Crystal  Theory  Remark  Insulator mass density ρ [g/cc]  Insulator's high-frequency relative permittivity ε$_{∞}$
amorphous Ta$_{0.7}$Si$_{0.3}$O$_{1.71}$N$_{0.43}$/4H-SiC gate stack  r²SCAN  a learned potential made the glass  6.094  3.950
amorphous Dy0.6Si0.4O1.24N0.31 on GaN  r²SCAN  a learned potential made the glass  6.321  3.589
amorphous Ti$_{0.6}$La$_{0.4}$O$_{1.31}$N$_{0.33}$/4H-SiC gate stack  r²SCAN  a learned potential made the glass  4.789  5.083
amorphous HfO2 on InGaP2  r²SCAN  a learned potential made the glass; this method failed its lab check  8.912  4.128
amorphous B$_{0.7}$Ga$_{0.3}$O$_{1.5}$/ML MoS$_{2}$ gate stack  r²SCAN  a learned potential made the glass; this method failed its lab check  2.505  2.291
amorphous Mg$_{0.8}$Zn$_{0.2}$O$_{0.73}$N$_{0.18}$/GaN gate stack  r²SCAN  a learned potential made the glass  3.312  3.636
amorphous Si0.8La0.2O1.9 on 4H-SiC  r²SCAN  a learned potential made the glass  3.149  2.517
amorphous Hf0.6Ta0.4O2.2 on InP  r²SCAN  a learned potential made the glass; this method failed its lab check  7.970  3.970
amorphous Be$_{0.3}$Ca$_{0.7}$O/GaN gate stack  r²SCAN  a learned potential made the glass  2.745  3.055
amorphous Be$_{0.6}$Ta$_{0.4}$O$_{1.6}$/4H-SiC gate stack  r²SCAN  a learned potential made the glass  5.377  3.354
amorphous Ba$_{0.5}$P$_{0.5}$O$_{1.5}$N$_{0.17}$/GaN gate stack  r²SCAN  a learned potential made the glass  3.978  2.706
amorphous AlLuO$_{3}$/InAs gate stack  r²SCAN  a learned potential made the glass; this method failed its lab check  6.543  3.216
amorphous Si$_{0.6}$Ho$_{0.4}$O$_{1.8}$/Si gate stack  r²SCAN  a learned potential made the glass; this method failed its lab check  4.749  2.756
amorphous Si$_{0.3}$Sn$_{0.7}$O$_{2}$/GaN gate stack  r²SCAN  a learned potential made the glass  4.579  3.142
amorphous GeZnO$_{3}$/4H-SiC gate stack  r²SCAN  a learned potential made the glass  4.438  3.136
amorphous Y$_{0.7}$Hf$_{0.3}$O$_{1.65}$/GaN gate stack  r²SCAN  a learned potential made the glass  6.250  3.894